Relaxed structures from a DFT study of a free-standing 0.79 nm thick (0001) film of Co (P63/mmc); 4 atomic layers, with 9.6 F atoms/nm² adsorbed in an ordered layer on the top face

They can include metastable forms, forms that only their symmetry keeps from distorting, and reference structures, such as a clean host or a free molecule. Many lattices were held, and may come from another functional.

A film (8 Co and 1 F atoms, net moment 13.7 μB), relaxed in PBEsol:
9
Lattice="3.681 2.1252 0 -1.227 2.1252 0 0 0 20.9" pbc="T T F"
Co 0.022 1.427 7.456
Co 1.249 3.552 7.453
Co 0.025 2.845 9.375
Co 2.473 2.842 9.371
Co 0.023 1.428 11.399
Co 1.258 3.558 11.407
Co -0.003 2.83 13.306
Co 2.521 2.87 13.382
F 1.159 3.501 14.746

A film (8 Co and 1 F atoms, net moment 13.5 μB), relaxed in PBEsol:
9
Lattice="3.681 2.1252 0 -1.227 2.1252 0 0 0 20.9" pbc="T T F"
Co 0.137 1.494 7.527
Co 1.364 3.619 7.532
Co 2.593 2.912 9.45
Co 0.137 2.911 9.451
Co 0.136 1.494 11.477
Co 1.371 3.623 11.459
Co 0.169 2.929 13.38
Co 2.567 2.897 13.453
F -0.977 2.268 14.835
